Computed values

tetragonal TiCu$_2$Ag (#99) | PBEsol | lowest optical phonon at the zone centre (negative if imaginary): 108.9 cm⁻¹
monoclinic RbTl$_2$TaO$_4$ (#8) | HSE06 | lowest optical phonon at the zone centre (negative if imaginary): 12.50 cm⁻¹
tetragonal Ba$_3$Sc$_2$Cu$_2$O$_5$Se$_2$ (#139) | SevenNet-0 (machine-learned potential) | lowest optical phonon at the zone centre (negative if imaginary): 33.16 cm⁻¹
tetragonal NiIn$_2$ (#140), constrained to the IrIn$_2$ lattice | PBEsol | lowest optical phonon at the zone centre (negative if imaginary): 54.12 cm⁻¹